Formula, Space group, System, Functional, Remark, Result
oxidative attack of H2O2 on the Ga–Sb bond of the GaCl2(H2O)–SbH2 cluster model of GaSb in water, -, "extra explicit H2O: 3, etchant: 1 mol/L, reaction type: multistep oxidation", ωB97M-V/C-PCM//B3LYP-D4, this method missed its lab check; includes the metal's uptake of water; the metal may hold too few waters, "Gibbs energy of the reactant complex relative to the separated reactants (25 °C) 11.2 kJ/mol; Gibbs energy of the intermediate relative to the separated reactants (with the bond whole and no new group other than water on the metal after the oxidant has split, 25 °C) -232.8 kJ/mol; Gibbs energy of the second transition state relative to the separated reactants (Ga-O forms and Ga-Sb breaks, 25 °C) -237.0 kJ/mol; Gibbs energy of the product complex relative to the separated reactants (25 °C) -332.9 kJ/mol"
interstitial H in amorphous In2O3, -, 180-atom sample no. 2, HISS, a learned potential made the glass; not checked against measurements, "transition level below conduction band (+1/-1, between each charge's most stable site, counting only the hydride at -1) -1.09 eV; transition level below conduction band (+1/-1, between each charge's most stable site) -1.04 eV"
O at an interstitial site in amorphous In-Zn oxide (In:Zn = 2:1 at. ratio), -, "at a site where it rests at charge 0 as a peroxide ion, with O bonded to In at 2.07 Å, In at 2.37 Å, and O bonded to Zn at 2.02 Å, In at 2.26 Å, In at 2.28 Å, Fermi level at the conduction band minimum, against ½O2", HISS, "a learned potential made the glass; not checked against measurements, and a related check on crystals missed; one site in one model; includes a lasting rearrangement of the glass", formation energy (charge -2) -1.41 eV
wurtzite AlN with 16.7% Y on the cation sublattice, -, "(0001) film, -1% biaxial strain, Al40Y8N48 SQS cell, homogeneous polarization switching via the h-BN-like structure", DFT (PBEsol), the same calculation in r2SCAN+rVV10 missed its lab check; real films switch at far lower fields, intrinsic coercive field from the path's steepest slope (forward) 34.7 MV/cm; intrinsic coercive field from the path's steepest slope (backward) 34.2 MV/cm
CaNiGe2, Cmcm, "r2SCAN structure, axes c < a < b", r2SCAN + spin-orbit coupling, -, ballistic conductance per area (across the (001) plane) 0.651 ×10¹⁵ S/m²; ballistic conductance per area (across the (100) plane) 0.541 ×10¹⁵ S/m²; ballistic conductance per area (across the (010) plane) 0.420 ×10¹⁵ S/m²; ballistic conductance per area (across the (110) plane) 0.541 ×10¹⁵ S/m²; ballistic conductance per area (across the (101) plane) 0.598 ×10¹⁵ S/m²; ballistic conductance per area (across the (011) plane) 0.641 ×10¹⁵ S/m²
CH2CO adsorbed on Ru(10-15), -, -, detailed balance with unit sticking on RPBE//rev-vdW-DF2, the same calculation in rev-vdW-DF2 missed its lab check on binding energies, log10 of the desorption rate constant in s⁻¹ (200 °C) 5.3; log10 of the desorption rate constant in s⁻¹ (300 °C) 7.5; log10 of the desorption rate constant in s⁻¹ (400 °C) 9.0
"amorphous SiO2 with F (rearranged, 1.4 O replaced per nm², 2 F added per O removed)", -, 1.45 nm² supercell, r2SCAN+rVV10, one patch of a glass that a learned potential made, shift of the vacuum level from the unmodified surface (against the potential deep in the slab) 0.02 eV
a free-standing (100) film of 6 cation layers cut from antipolar orthorhombic (Pbca) ZrO2, -, "indexed on a 10.1 × 5.3 × 5.1 Å cell, with 1 × (3 O replaced by 2 N) on each face per 27 Å² cell", HSE06 on r2SCAN+rVV10 geometries, this method missed its lab check; the k-mesh can miss a band edge, "ionisation energy (from the bulk band edge, mean of both faces) 6.73 eV"
product complex of the gas-phase reaction Si(CH3)3(N(CH3)2) + HOSiH2OSiH2OH → Si(CH3)3(OSiH2OSiH2OH) + HN(CH3)2, -, singlet; path: proton relay through the neighboring OH; second reactant: a molecular model of a pair of neighbouring silanols; surface modeled: silica, r2SCAN-D4//ωB97X-D3(BJ), not checked against measurements, enthalpy at 298 K relative to the separated reactants -129.7 kJ/mol
InGaZnO4 in a low-density amorphous state at 5.24 g/cm³, -, "Ga atom (neighbours O at 1.88, 1.90 and 1.92 Å; H at 1.58 Å; nearest metal In at 3.05 Å; 1.58 Å from the defect) at an O vacancy holding one H (charge +1; as H on metal; the missing O was bonded to 2 Ga and 1 Zn; nearest metals Ga at 1.8 Å, Ga at 2.1 Å, Zn at 2.7 Å, In at 3.6 Å and In at 3.9 Å)", HSE06 ΔSCF on r2SCAN geometries, "not checked against measurements; a learned potential made the glass; without the cell's charged background, about 0.2 eV higher per unit of positive charge", core-level Ga 2p binding-energy shift (relative to its element's mean in the defect-free film) 0.58 eV
RuAl (ruthenium monoaluminide), "Pm-3m, no. 221", "step (edge ∥ [011]) on the (100) surface (Al termination), vicinal (2 -1 1), 4.2 Å terraces, step height one layer, no reconstruction, stoichiometric, lowest-energy PBEsol edge termination at mid-range μ, minimum edge CN = 6 on Al", DFT (PBEsol), such dipoles came out smaller than the few measured ones, step dipole moment per period (positive if it lowers the work function) -0.618 D
bond scission in a free Te(SH) molecule yielding Te and SH, -, -, CCSD(T)//ωB97X-D3(BJ), not checked against measurements, bond dissociation energy at 0 K 2.19 eV
amorphous In-Ga-Zn oxide (In:Ga:Zn = 2:2:1), -, "O atom (neighbours Ga at 1.85 Å (which has 4 O), Ga at 1.87 Å (4 O), In at 2.05 Å (5 O)), defect-free, quenched sample 8", HSE06 ΔSCF on r2SCAN geometries, not checked against measurements; a learned potential made the glass, core-level O 1s binding-energy shift (relative to its element's mean in the defect-free film) 0.52 eV
InGaZnO4 (R3m) with Ta on 25% of the Ga sites (3.1×10²¹ cm⁻³), -, "crystal with Ga and Zn in separate layers, periodic array of neutral dopants, at the undoped r2SCAN lattice, no spin-orbit coupling", HSE06 on r2SCAN geometries, "this method missed its lab check; dopant states pin the Fermi level, so the carrier count is an estimate", calculated change in the band gap on doping (between the host-like band edges) -0.198 eV
bare Cu(111), -, "ordered monolayer of the thiol C10H5F17S (R-SH → RS* + ½ H2, R = 1H,1H,2H,2H-perfluorodecyl), 2.6 molecules per nm², 1 per cell", BEEF-vdW on rev-vdW-DF2 geometries, not checked against measurements; without the metal adatoms that real thiolates bind, "reaction energy per molecule (from the uncoated surface and the gas, negative if favourable) -1.34 eV"
ferroelectric orthorhombic hafnium(IV) oxide, -, "Al-on-Hf substitution (Al_Hf), charge 0, spin 1/2, about C1 symmetry, nucleus: Hf with 7 O at 2.04 to 2.27 Å, 3.69 Å from the atom with the most spin", HSE06 hybrid DFT, "a lower, rearranged state exists; the electron may be partly the host's own; the isotropic part lacks core polarization", principal ¹⁷⁷Hf hyperfine value (smallest in size) -3.71 MHz; principal ¹⁷⁷Hf hyperfine value (middle in size) -4.00 MHz; principal ¹⁷⁷Hf hyperfine value (largest in size) -4.07 MHz
Si(110) surface with its remaining dangling bonds terminated by H, -, "reaction Ge2H6(g) → Ge2H5* + H* (dissociative adsorption) at two top atoms that surface each other across a trough (bare Si and bare Si), 1.25 nm² supercell", HSE06-D3(BJ)//r2SCAN+rVV10, not checked against measurements, adsorption energy before reaction (negative if bound) -0.52 eV; reaction energy (from the separated reactants to the product) -2.86 eV
bare Mo(110), -, "reaction Mo(CO)6 → Mo(CO)5* + CO* at a full inhibitor layer of ethanethiol (bound by EtSH → C2H5S* + ½ H2; 5.9 per nm²), less one molecule per cell,, 1.54 nm² cell", rev-vdW-DF2//r2SCAN+rVV10, "not checked against measurements; from a constrained structure, not a true saddle; the inhibitors move aside, over an unknown barrier; the top may be a constrained point on the way into the layer", "transition-state energy (relative to the separated reactants) 1.30 eV; shift of the transition-state energy by the inhibitor (inhibited less uninhibited surface, each at its best site) 5.92 eV"
polar orthorhombic (Pca21) ZrO2 with Pb on 9.38% of the cation sites and compensating vacancies on 4.69% of the O sites, -, "stress-free, one quasi-random Zr29Pb3O61 cell", DFT-LDA, not checked against measurements, lattice constant a 5.256 Å; lattice constant b 5.007 Å; lattice constant c 5.094 Å
a-In–Ga–Zn–O with cation ratio In:Ga:Zn = 1:4:1, -, "Ga atom (neighbours O at 1.84, 1.84, 1.89 and 2.08 Å; nearest metal Ga at 2.89 Å; 2.14 Å from the defect) at an O vacancy (charge +1; the missing O was bonded to 1 In, 1 Ga and 1 Zn; nearest metals In at 2.0 Å, Ga at 2.1 Å, Zn at 2.2 Å, Ga at 3.3 Å and Ga at 3.7 Å)", LAK on r2SCAN geometries, a learned potential made the glass; this form is never the stable one in HSE06, net s spin on the atom (in its PAW sphere) 0.007 electrons; net p spin on the atom (in its PAW sphere) 0.011 electrons; net d spin on the atom (in its PAW sphere) 0.007 electrons
[Fe(CN)3(H2O)3](aq), -, "octahedral, doublet, ligand bound by 3 C; ligand, in any protonation state: cyanide", B3LYP-D4/C-PCM with no outer waters, -, shortest bond length from Fe to the ligand's C 1.912 Å; longest bond length from Fe to the ligand's C 1.918 Å; shortest bond length from Fe to water 2.011 Å; longest bond length from Fe to water 2.019 Å
isolated S⁰–Xe⁰ atom pair, -, lowest-lying electronic state obtained, scalar-relativistic r2SCAN, -, highest occupied orbital energy (3.25 Å apart) -6.16 eV
Ta(NH)F* → TaNF* + H* on the N-terminated ε-TaN(10-11) surface, -, -, rev-vdW-DF2, this method missed its lab check, activation barrier from the adsorbed reactant 0.70 eV
4H-SiC(0001) with bilayer-height steps and H termination away from the reaction site, -, "reaction C2H2(g) → C2H2* (addition to dangling bonds; one C atom bonds to the bare site) at a bare C atom at a step's edge, C-H at a neighbouring site, 2.62 nm² periodic surface cell", r2SCAN+rVV10, -, zero-point correction to the activation barrier (from the adsorbed state) -0.01 eV; zero-point correction to the transition-state energy (relative to the separated reactants) 0.01 eV; zero-point correction to the adsorption energy before reaction 0.02 eV; zero-point correction to the reaction energy (from the separated reactants to the product) 0.10 eV